Simulation summary

Within r2SCAN, Hf3InB4Bi [P3m1] is found to have a magnetization M of 0.00 μB per atom.

Within r²SCAN+rVV10, I8Mg5Se3Sn2 [#164] is found to have a modulus of elasticity in shear of 13 GPa and a Young's modulus (Y) of 32 GPa.

K8Tl3Ta2O6F9 [I4mm] was studied in HSE06, where its computed E_gap equals 2.94 eV.

Cu2CdGeTe2S2 [C2] was studied in r²SCAN+rVV10, where its mean atomic volume equals 23.6 Å³ per atom.

Mn2NaSi2Te6 [#163] was studied in r2SCAN, where its mean atomic volume equals 27.8 Å³ per atom.

AsCoGeNi2 [#62] was studied in r2SCAN, where its magnetization M equals 0.00 μB per atom.

Within r2SCAN, C2O6Pb [#148] is found to have an enthalpy of formation of -1.19 eV per atom.

Ga5V4O16(AsO4)·H2O [#1] was studied in r2SCAN, where its modulus of elasticity in shear equals 13 GPa and its Young's modulus (Y) equals 29 GPa.

Within r²SCAN+U, Ca3O4V [#65] is found to have a modulus of elasticity in shear of 89 GPa and a Young's modulus (Y) of 218 GPa.

Within r2SCAN, MoNb5Sb2 [#115] is found to have a calculated density of 9.25 g/cm^3, an energy relative to the most stable decomposition products of -2 meV atom⁻¹, an E_coh of 5.66 eV per atom and a total density of states (TDOS) at E_F of 0.37 per eV per atom.

The (210) facet of A15 PtTi3 was studied in r2SCAN, where its E_surf equals 2.20 J m-2.

PtSSi [#198] was studied in a learned potential, on slabs that it relaxed and DFT didn't, where its ⟨γ⟩_Wulff (MLIP-relaxed slabs, not DFT-relaxed) equals 1.76 J m-2, its area fraction of the dominant facet family in the Wulff shape (MLIP-relaxed slabs, no DFT relaxation) equals 44 %, its flatness of the equilibrium crystal shape from slabs relaxed with a machine-learning potential rather than DFT equals 1, its Wulff shape elongation (MLIP-relaxed slabs, no DFT relaxation) equals 1 and its equilibrium morphology sphericity (slabs optimised by ML potential, not by DFT) equals 0.95.

Within HSE06, As4GeSr2 [#122] is found to have a computed E_gap of 0.75 eV.

ordered Ba1.5Sr0.5ZrNbO6 [#147] was studied in HSE06, where its computed E_gap equals 1.74 eV.

ordered NaAgGa0.5Al1.5O4 [#1] was studied in HSE06, where its enthalpy of formation equals -2.14 eV per atom.

NbO3Rb [#160] was studied in r2SCAN, where its magnetization M equals 0.00 μB per atom.

VS [P1] was studied in r2SCAN, where its maximum local magnetic moment equals 2.01 μ_B, its magnetic polarization J equals 0.00 T and its FM stabilisation energy against the most favourable competing order equals -270 meV per magnetic atom.

Within r²SCAN+rVV10, AgBa3S2 [#63] is found to have a calculated density of 4.80 g/cm^3, an energy relative to the most stable decomposition products of 32 meV atom⁻¹, an E_coh of 4.35 eV per atom and a total density of states (TDOS) at E_F of 0.49 per eV per atom.

Within HSEsol, O4SSr [#63] is found to have a magnetization M of 0.00 μB per atom.

Within r2SCAN, Al4Mo31Rh5 [#129] is found to have a magnetization M of 0.00 μB per atom.

O3PtSr2 [#25] was studied in r²SCAN+rVV10, where its mean atomic volume equals 15.2 Å³ per atom.

Within r2SCAN, BaGa3LaO7 [#35] is found to have an enthalpy of formation of -2.67 eV per atom.

Within r²SCAN+rVV10, AsRhSe [#198] is found to have a mean atomic volume of 17.6 Å³ per atom.

The (120) facet of BaCr4S7 [#14] was studied in the study of adsorption in HSE06 (starting from r²SCAN's structures), where its DFT-HSE06 adsorption energy of atomic hydrogen equals -0.88 eV.